Computed values

formula, space group, method, elastic tensor component C11 [GPa], elastic tensor component C12 [GPa], elastic tensor component C13 [GPa], elastic tensor component C33 [GPa], elastic tensor component C44 [GPa], elastic tensor component C66 [GPa]
CaAgZnGe2, I-4m2, r2SCAN, 126, 34.8, 44.4, 138, 35.8, 21.0